Computed values

Task: estimate the r2SCAN result for InLu3N (Pm-3m, #221) (in the Sc3InN lattice).
Answer: mean distance to the nearest neighbour 2.412 Å and mean distance from the Lu site to its 2 nearest neighbours 2.227 Å

Task: estimate the r2SCAN result for BaSrMgB2S6 (Cm) (+2% biaxial strain in the (100) plane, other dimensions held).
Answer: mean distance to the nearest neighbour 2.131 Å, shortest distance from B to its first shell of neighbours 1.802 Å and longest distance from B to its first shell of neighbours 1.840 Å

Q: What does HSE06 give for CsRbHCl (R3m) (+1.6% biaxial strain in the (0001) plane, other dimensions held)?
A: The mean distance to the nearest neighbour is 3.251 Å, the shortest distance from Rb to its first shell of neighbours is 3.198 Å and the longest distance from Rb to its first shell of neighbours is 3.329 Å.

Task: estimate the r2SCAN result for Zr3C2 (P-3m1) (+1.5% biaxial strain in the (11-20) plane, other dimensions held).
Answer: mean distance to the nearest neighbour 2.293 Å, shortest distance from C to its first shell of neighbours 2.264 Å and longest distance from C to its first shell of neighbours 2.422 Å

Q: What does r2SCAN give for AuPtRuV (Pmmm, #47) ((100) in-plane biaxial strain of +3%, no out-of-plane cell relaxation) (remark: doubtful)?
A: The mean distance to the nearest neighbour is 2.758 Å, the shortest distance from V to its first shell of neighbours is 2.758 Å and the longest distance from V to its first shell of neighbours is 2.883 Å.

Task: estimate the r2SCAN result for LaC3O6H3 (R3m, #160) (in the LuC3O6H3 lattice).
Answer: mean distance to the nearest neighbour 1.264 Å and mean distance from the La site to its 9 nearest neighbours 2.445 Å

Q: What does PBEsol give for Pb3S2Se2Zn (R3m, #160) (in the Pb3CdS2Se2 lattice)?
A: The mean distance to the nearest neighbour is 2.830 Å and the mean distance from the Zn site to its 6 nearest neighbours is 2.745 Å.

Task: estimate the r2SCAN result for TaW2Ti (Imm2) (on the lattice of TaW2Mo).
Answer: mean distance to the nearest neighbour 2.710 Å and mean distance from the Ti site to its 8 nearest neighbours 2.794 Å